Calculated properties

Within DFT (r2SCAN), a Ga atom (bonded to 4 O; 3.52 Å from the defect) at an O vacancy holding two H (charge +2; as one H on metal and a hydroxyl; the missing O was bonded to 4 In; nearest metals In at 2.0 Å, In at 2.2 Å, In at 2.3 Å, In at 2.5 Å and Ga at 3.5 Å) in amorphous mixed oxide of indium, gallium and zinc in the atomic proportions 3:1:2 (remark: not checked against measurements; a learned potential made the glass; includes a lasting rearrangement of the glass; without the cell's charged background, about 0.2 eV higher per unit of positive charge; with the core hole its sign may differ) is found to have an initial-state Ga 1s binding-energy shift (relative to its element's mean in the defect-free film) of 0.61 eV and an initial-state Ga 1s binding-energy shift (relative to the same atom without the defect) of 0.10 eV.

a substrate-free film comprising 5 (111) cation planes of the cubic HfO2 crystal (P-43m) (each surface carrying 1 added HF per 44 Å²) was studied in r²SCAN on r²SCAN+rVV10 geometries (remark: not checked against measurements; the film left that phase as it relaxed, and what it became depends on the search), where its excess energy per surface area (mean of both faces, relative to the crystal and free HF at 0 K) equals 0.329 J/m² and its energy relative to the bulk monoclinic (P21/c) phase and free HF at 0 K equals 267.7 meV per cation.

the aqueous oxidation of the Si-H bond of Si(SiH3)(NH2)(OH)-H (a cluster model of silicon with nitrogen) by peracetic acid (explicit solvation by 3 extra waters, 1 molar etchant, oxidation in more than one elementary step) was studied in LC-ωPBE-D3(BJ)/SMD//B3LYP-D4 (remark: this method missed its lab check), where its Gibbs energy of the reactant complex relative to the separated reactants (25 °C) equals 26.7 kJ/mol, its Gibbs energy of the first transition state relative to the separated reactants (Si-O forms, 25 °C) equals 36.0 kJ/mol, its Gibbs energy of the intermediate relative to the separated reactants (adduct, 25 °C) equals -7.5 kJ/mol, its Gibbs energy of the second transition state relative to the separated reactants (H-O forms, Si-H breaks and O-O breaks, 25 °C) equals 62.4 kJ/mol and its Gibbs energy of the product complex relative to the separated reactants (25 °C) equals -462.1 kJ/mol.

Within r²SCAN+rVV10, a Mo atom (in CH3Cl3MoO; bonded to O and 3 Cl, and to 2 O of the surface) of the adsorbed product of the step O-MoCl4* + MeOH → O-MoCl3(OMe)* + HCl (earlier: MoCl5 binds at O-H and loses Cl as HCl) on α-cristobalite SiO2(101) with 4.9 Q³ silanols/nm² (0.61 nm⁻² coverage) (remark: the product may have lower forms) is found to have a bond length Mo-O of 1.81 Å, a shortest bond length Mo-Cl of 2.26 Å, a longest bond length Mo-Cl of 2.43 Å, a shortest bond length Mo-O (to the surface) of 1.87 Å, a longest bond length Mo-O (to the surface) of 2.35 Å and a height above the adsorbate-free surface's top heavy atom of 1.3 Å.

the product complex of the gas-phase protolysis Cu(Me-amd) + HCOOH → Cu(HCOO) + HMe-amd (singlet; HMe-amd: N,N'-dimethylacetamidine, Me-amd: N,N'-dimethylacetamidinate) was studied in PBE0-D3(BJ)//ωB97X-D3(BJ) (remark: not checked against measurements), where its enthalpy at 298 K relative to the separated reactants equals -241.9 kJ/mol.

Within LAK on r²SCAN geometries, an O atom (bonded to 1 In, 1 Ga and 2 Zn; 2.88 Å from the defect) at an O vacancy holding one H (charge -1; as H on metal; the missing O was bonded to 2 In and 1 Ga; nearest metals In at 1.4 Å, In at 2.1 Å, Ga at 2.7 Å, Ga at 3.2 Å and Zn at 3.2 Å) in low-density amorphous InGaZnO4 (5.53 g/cm³) (remark: such values missed their lab check; a learned potential made the glass; it may ionize in a larger cell; metals trap two of the electrons, and in HSE06 such forms are almost never as stable as charge +1) is found to have a quadrupole coupling C_Q of ¹⁷O of -2.00 MHz.

Within ωB97X-D3(BJ), gaseous Si3H8 (name: trisilane) is found to have a Hirshfeld charge on the central Si atom of 0.12 e, a Hirshfeld charge on each lone H on the central Si of -0.06 e and a Hirshfeld charge on each silyl ligand of 0.00 e.

The reaction Sb (second layer) + Si (top layer) → Sb (top layer) + Si (second layer) (direct exchange between the top two layers; the two bonded atoms swap places directly, with no adatom or vacancy to help) on clean Si(001)-(2×1) surface, ε_xx = ε_yy = +1.5% (2.44 nm² simulation cell) was studied in transition-state theory on HSE06-D3(BJ)//r²SCAN+rVV10 (remark: not checked against measurements; a bare dimer is flat rather than buckled in some state; its electronic state is in doubt; on this stretched face a flat dimer may be lower), where its log10 of the rate constant of crossing the barrier in s⁻¹ (400 °C) equals 4.3, its log10 of the rate constant of crossing the barrier in s⁻¹ (600 °C) equals 6.4, its log10 of the rate constant of crossing the barrier in s⁻¹ (800 °C) equals 7.7 and its log10 of the rate constant of crossing the barrier in s⁻¹ (1000 °C) equals 8.5.

A C atom (bonded to 2 C and O, and to Ta of the surface) of intact adsorbed acetylacetone (enol) on clean c-TaN(100) with a distorted structure (0.65 nm⁻² coverage) was studied in r²SCAN ΔSCF on r²SCAN+rVV10 geometries (remark: its lab check passed, but had no case like this; the thin slab distorts; the surface is metastable, as it has a lower form; the slab is probably too thin, so it may be 0.4 eV off; at best metastable, as a reacted form is lower), where its core-level C 1s binding energy (from the Fermi level, calibrated to one measured line) equals 285.78 eV.

(O2)_i in amorphous In–Ga–Zn–O (In:Ga:Zn = 5:1:6) (void-edge site that at charge 0 holds end-on triplet O2, distal O not bonded to a metal, proximal O 2.60 Å from In, E_F at the conduction band bottom, measured against gas-phase O2) was studied in DFT (r2SCAN) (remark: a learned potential made the glass; not checked against measurements, and a related check on crystals missed; without dispersion; one site in one model), where its formation energy (charge 0) equals 0.82 eV and its formation energy (charge -1) equals 0.40 eV.

Within r²SCAN+rVV10, one H2O molecule in amorphous Ta2O5 (at one cell's bottleneck, in a ring of 7 Ta and 7 O atoms, centred 1.98 Å from the nearest atom of the undisturbed glass, closest contact H to O 1.80 Å) (remark: a learned potential made the glass; bonds of the glass change; for the intact gas, which may also react with the glass; one of the path's saddles is unconfirmed, so the barrier may be too low; a lower path may be missing) is found to have a length of the hop over the barrier of 1.7 Å, a largest net move of an atom of the glass in the hop over the barrier of 1.5 Å, a barrier of that single hop from its shallower side (at coarser settings) of 0.43 eV and a barrier of that single hop from its deeper side (at coarser settings) of 1.31 eV.

Within a collision-limit estimate on PBE0-D3(BJ), the gas-phase reaction Fe(tfac)2 → Fe(tfac) + tfac (tfac: trifluoroacetylacetonato) (remark: not checked against measurements; a ground state's spin is unsure) is found to have a log10 of an upper bound on the high-pressure rate constant in s⁻¹ (200 °C) of -34.4, a log10 of an upper bound on the high-pressure rate constant in s⁻¹ (300 °C) of -24.8 and a log10 of an upper bound on the high-pressure rate constant in s⁻¹ (400 °C) of -18.0.

CO adsorbed at the Ru/Si-terminated (110) face of CsCl-type RuSi was studied in rev-vdW-DF2, where its zero-point energy change on adsorption equals 0.08 eV, its net Bader charge on the adsorbate equals -0.20 e, its work function change on adsorption (one adsorbate per 0.97 nm²) equals 0.14 eV and its highest harmonic wavenumber of the adsorbate equals 1986 cm-1.

Within LAK on r²SCAN geometries, a Ga atom (bonded to 4 O; 3.38 Å from the defect) at an O vacancy holding one H (charge -1; as H on metal; the missing O was bonded to 2 Ga and 1 Zn; nearest metals Ga at 1.8 Å, Zn at 1.9 Å, Ga at 2.7 Å, Ga at 3.1 Å and Ga at 3.4 Å) in amorphous mixed oxide of indium, gallium and zinc in the atomic proportions 1:1:4 (remark: such values missed their lab check; a learned potential made the glass; it may ionize in a larger cell; metals trap two of the electrons, and in HSE06 such forms are almost never as stable as charge +1) is found to have a quadrupole coupling C_Q of ⁷¹Ga of 30.9 MHz.

B substituting for Si in sinoite (disilicon dinitride oxide) (charge 0, spin 1/2, about C1 symmetry, nucleus: O with 2 Si at 1.61 to 1.64 Å, 2.73 Å from the atom with the most spin) was studied in r²SCAN on HSE06 geometries, where its quadrupole coupling eQVzz/h of ¹⁷O equals -5.13 MHz and its net spin on the atom (in its Voronoi cell) equals 0.020 electrons.

Within hybrid DFT (HSE06), nitrogen substituting for oxygen in amorphous indium zinc oxide with In:Zn = 5:1 (O site, original bond lengths 1.93 Å (Zn), 2.10 Å (In), 2.14 Å (In)) (remark: a learned potential made the glass; not checked against measurements, and a related check on crystals missed; one site in one model) is found to have a transition level above valence band (+1/-1) of 2.08 eV.

The reaction Hf(NMe2)4 → C8H23HfN4* + H* (by C-H scission; Hf(NMe2)4 = tetrakis(dimethylamido)hafnium) at a full inhibitor layer of acetic acid (bound by AcOH → C2H3O* + O* + ½ H2; 3.9 per nm²), less one molecule per cell, on bare Mo(110) surface (1.54 nm² periodic slab model) was studied in rev-vdW-DF2//r²SCAN+rVV10 (remark: not checked against measurements; an unconfirmed saddle), where its transition-state energy (relative to the separated reactants) equals -1.00 eV, its activation barrier (from the adsorbed state) equals 0.28 eV and its shift of the transition-state energy by the inhibitor (inhibited less uninhibited surface, each at its best site) equals 1.82 eV.

The reaction Si-N + H2 → Si-H + H-N of one molecule with one Si-N bond in amorphous SiOCN with 11% H (modelled as Si40O40N18C10H14) (at one 1.73 Å bond picked as typical, with the attacked Si bonded to 2 O, 1 N and 1 C, and the leaving N to 3 Si at angles of 116° and 118° to the bond, in the product) was studied in r²SCAN+rVV10 (remark: the glass is a bond-switching model; the attacked bond doesn't fully break), where its Bader charge of the attacked Si equals 2.99 e, its Bader charge of the leaving N equals -2.00 e, its Bader charge of the molecule's attacking H equals -0.68 e and its Bader charge of the transferred H equals 0.44 e.

the transition state for gas-phase oxidative addition of H2O to RhCl(PF3) to give RhH(OH)Cl(PF3) (singlet pathway) was studied in ωB97X-D3(BJ), where its O-H distance (breaking bond) equals 1.51 Å, its O-H Mayer bond order (breaking bond) equals 0.28, its Rh-O distance (forming bond) equals 2.00 Å, its Rh-O Mayer bond order (forming bond) equals 0.66, its Rh-H distance (forming bond) equals 1.54 Å and its Rh-H Mayer bond order (forming bond) equals 0.70.

A Hf atom (bonded to 6 O at 1.97 to 2.24 Å; 2.5 Å from the defect's centre; 0.6 Å into the amorphous HfO2 from the interface) at an O vacancy (charge +2; 1.6 Å into the amorphous In3GaZn2O8 from the interface) in a stack of amorphous HfO2 on an amorphous In3GaZn2O8 substrate was studied in PBEsol ΔSCF on HSE06 geometries (remark: atoms' shifts narrowly missed their lab check; one small model of the interface; includes a wider rearrangement of the stack; the frozen core made Hf's shifts 21% too large in test molecules), where its core-level Hf 4f binding-energy shift (relative to the mean line inside the amorphous HfO2 without the defect) equals 0.50 eV, its initial-state part of the Hf 4f shift (relative to the mean line inside the amorphous HfO2 without the defect) equals 0.50 eV and its final-state (screening) part of the Hf 4f shift (relative to the mean line inside the amorphous HfO2 without the defect) equals 0.00 eV.

Within r²SCAN+rVV10, a free-standing (110) film of 10 cation layers cut from rock salt (Fm-3m) MgO (2×2 cell, with 2 × (O replaced by NH) on each face per 50 Å² cell) (remark: not checked against measurements) is found to have a surface energy (mean of both faces, relative to the crystal and free NH3 and H2O at 0 K) of 3.5 J/m², an energy relative to the bulk rock salt (Fm-3m) phase and free NH3 and H2O at 0 K of 547.9 meV per cation and an energy change from the bare film (per O replaced by NH, taking up NH3 and giving off H2O, negative if favorable) of 1.295 eV.

Within B2GP-PLYP-D3(BJ)//ωB97X-D3(BJ), the gas-phase dissociative electron attachment e⁻ + ScCl2(NEtMe) → ScCl(NEtMe)⁻ (rearranged) + Cl (remark: not checked against measurements) is found to have a thermochemical threshold energy at 0 K of 4.52 eV.

Within ωB97M-V/SMD//B3LYP-D4, the aqueous oxidation of the Si-Si bond of SiH-Si across the dimer of a nine-atom cage cut from Si(100) and capped with H (a cluster model of silicon) by HO2⁻ (explicit solvation by 3 extra waters, 1 molar etchant, oxidation in more than one elementary step) (remark: this method missed its lab check; the change with temperature is unreliable) is found to have a Gibbs energy barrier at 80 °C (largest rise from the reactants or any minimum reached first) of 53.3 kJ/mol and a log10 of the Eyring rate per bond in s⁻¹ (80 °C, 1 mol/L of etchant) of 5.0.

Within ωB97X-D3(BJ), gaseous BMe2(O2CH) (name: (formato)dimethylborane) is found to have a Hirshfeld charge on the B atom of 0.18 e, a Hirshfeld charge on each methyl ligand of -0.08 e and a Hirshfeld charge on the formato ligand of -0.01 e.